Computed values

According to r²SCAN+rVV10, delta1-molybdenum mononitride (remark: doubtful: it includes the strain energy of another functional's geometry) has an E − E(NiAs-type) of 72.30 meV per atom.